ErTlTe2 (R-3m): calculated and measured properties

Lattice constant a. Calculations give 4.386 Å with PBEsol. Measurements give 4.43 Å (α-NaFeO2 type).

Density. Calculations give 7.78 g/cm³ with r²SCAN+rVV10 and 7.997 g/cm³ with PBEsol. Experiment gives 7.58 g/cm³ (α-NaFeO2 type, X-ray density).

Lattice constant c. Calculations give 23.44 Å with PBEsol. In the lab it is 24.24 Å (α-NaFeO2 type).